crystal	symmetry	system	functional	remark	result	lab value
Sn3Se4	C2/m	(110) surface, 7.6 Å film	optB86b-vdW	-	electron affinity (EA) 4.68 eV	-
(110)-oriented super-Cmcm indium antimonide surface	-	film 13.0 angstroms in thickness	MS1	doubtful	electronic DOS in a window of about ±0.2 eV centered on the Fermi energy 0.486 states/eV per atom	-
monoclinic TaW₃S₄Se₄	Cm	Se-site As (As_{Se}) (site 4 of 4), 1 out of 8	r2SCAN+D3(BJ)-ATM+SOC	-	electronic DOS in a window of about ±0.4 eV centered on the Fermi energy 0.264 states/eV per atom	-
tetragonal Pt₅Ni₄Cu	P4/mmm	-	PBEsol+DMFT	-	computed bandgap 0.00 eV	-
monoclinic Mg₂Ga₃AlO₈	C2/m	neutral missing O atom (V_{O}) (next to 1 Al, 2 Ga and 1 Mg), 28-atom supercell, referenced to the pure elements	DFT-PBEsol	-	E_form 5.10 eV	-
monoclinic Rb₂Ga₂As₂O	C2/m	-	MACE-MPA-0+D3(BJ) (machine-learned potential)	-	GH 19.37 GPa; isotropic Young's modulus in the Voigt–Reuss–Hill (VRH) scheme 48.69 GPa; maximum zone-centre phonon frequency ω_max of the modelled cell 600.8 1/cm; νH 0.257; longitudinal wave velocity of the polycrystalline aggregate 3.534 km/s; aggregate shear-wave velocity VS 2.021 km/s	-
W2RuNi2Si4	P3m1	(11-20) surface, 7.8 Å film	HISS	doubtful: it includes the strain energy of another functional's geometry	γ_surf 2.07 J m⁻²	-
trigonal MoVSe₃Te	P3m1	vanadium-site Fe (Fe_{V}), 1 out of 4	r2SCAN+rVV10	-	electronic DOS in a window of about ±0.4 eV centered on the Fermi energy 0.394 states/eV per atom	-
cubic STO	Pm3̄m	Sr-site In (In_{Sr}), 1 out of 8	hybrid DFT (HSE06)	-	computed largest gap near EF 1.145 eV; computed occupied-unoccupied gap 1.048 eV; net spin magnetisation per cell 1 μB; largest atomic spin magnetic moment 0.540 μB	undoped SrTiO3 (cubic perovskite, Pm-3m): band gap 3.2 eV
Ti2Al	P63/mmc	(10-10) surface, 11.7 Å film	hybrid DFT (HSE06)	-	computed bandgap 0.00 eV	-
K2S3	Cmc21	(100) surface, 7.2 Å film	hybrid DFT (HSE06)	-	electron affinity (EA) 2.38 eV	-
RbC	Pnma	(010) surface, 9.4 Å film	hybrid DFT (HSE06)	-	ionisation energy 3.73 eV	-
Ag4Al3GaS8	C2	-	rMS-RPBEl	doubtful	hole effective mass (harmonic mean over directions) 0.911 mₑ	-
Ba2Ga3Si	Fmmm	neutral Ga vacancy (site 1 of 2), 24-atom cell	DFT-PBEsol	-	electronic DOS in a window of about ±0.4 eV centered on the Fermi energy 0.595 states/eV per atom	-
tetragonal In₂GaAsSb₂	I4̄m2	In-site Pb (Pb_{In}), 1 out of 10	MACE-MPA-0 (machine-learned potential)	-	substitution energy 0.72 eV	-
(110)-oriented orthorhombic PbBrI surface	Pnma	film 10.0 angstroms in thickness	rMS-RPBEl	-	electron affinity (EA) 3.15 eV	-